DFT results

Compound & Space group & Method & Result \\
\hline
Y6SiP2Te3 & C2/m, #12 & r2SCAN+rVV10 & resistivity times mean free path along worst axis 43.6 ×10⁻¹⁶ Ω m² \\
PtIn2Bi2Se2 & C2/m, #12 & r2SCAN+rVV10 & resistivity times mean free path along worst axis 52.7 ×10⁻¹⁶ Ω m² \\
V4InC3 & P6_3/mmc, #194 & r2SCAN & resistivity times mean free path along worst axis 55.2 ×10⁻¹⁶ Ω m² \\
LaScSb & P4/nmm, #129 & r2SCAN+rVV10 & resistivity times mean free path along worst axis 50.1 ×10⁻¹⁶ Ω m²; spin polarisation of current 73 % \\